{"compound": "tetragonal Cs₃ZnCl₅", "space_group": "I4/mcm, #140", "method": "r²SCAN", "formation energy from the elements [eV atom⁻¹]": -2.05}
{"compound": "Zn2Al2Se5", "space_group": "Cc", "method": "HSEsol", "formation energy from the elements [eV atom⁻¹]": -0.94}
{"compound": "trigonal LiZr₂O₂N", "space_group": "P3̄m1, #164", "method": "r²SCAN", "formation energy from the elements [eV atom⁻¹]": -2.54}
{"compound": "trigonal KSc₂Ta₃O₂N₃", "space_group": "P3m1, #156", "method": "r²SCAN", "formation energy from the elements [eV atom⁻¹]": -1.98}
{"compound": "monoclinic vanadium dioxide", "space_group": "P2₁/c, #14", "method": "r²SCAN", "formation energy from the elements [eV atom⁻¹]": -2.62, "experiment": "formation enthalpy -342 kcal/mol for V2O4 (298 K)"}
{"compound": "tetragonal Ir₂Be₂Zn", "space_group": "I4/mmm, #139", "method": "r²SCAN", "formation energy from the elements [eV atom⁻¹]": -0.48}
{"compound": "hexagonal ZrCu₂Zn₃", "space_group": "P6/mmm, #191", "method": "r²SCAN", "formation energy from the elements [eV atom⁻¹]": -0.24}
{"compound": "tetragonal SrLaSc₃RuSn₂", "space_group": "P4/mmm, #123", "method": "r²SCAN", "formation energy from the elements [eV atom⁻¹]": -0.72}
{"compound": "2H-niobium diselenide", "method": "optB88-vdW", "formation energy from the elements [eV atom⁻¹]": -0.88}
{"compound": "Ba2BiTaO6", "space_group": "R-3", "method": "r2SCAN+rVV10", "formation energy from the elements [eV atom⁻¹]": -2.84}
{"compound": "Li3V4B10F2", "space_group": "R-3m", "method": "GGA-PBEsol", "formation energy from the elements [eV atom⁻¹]": -1.14}
{"compound": "orthorhombic Li₅Ga₄Al₁₁O₁₀N₁₀", "space_group": "Pmc2₁, #26", "method": "HSE", "formation energy from the elements [eV atom⁻¹]": -1.96}